Simulation summary

optB88-vdW predicts that NbMoWReSe8 (Pmm2) has a mean density of states in a window of roughly ±0.4 eV centred on EF of 0.443 states/eV per atom.

r2SCAN meta-GGA gives GaAl₂B₂Sb₅ (R3m) (R3m ordering, 20% unlike pairs) a unit cell dimension a of 4.105 angstrom, a length of lattice vector c of 50.94 angstrom, a crystal density of 5.053 g/cm^3 and an average nearest-neighbor distance of 2.453 angstrom.

DFT-LDA gives SnWSe₄ (P2/m) a mean density of states in a window of roughly ±0.2 eV centred on EF of 0.399 states/eV per atom.

GGA-PBEsol predicts that Ta₃Ni (Pm-3n) (using the Ta₃Pd cell parameters) has a bulk elastic modulus of 171 GPa.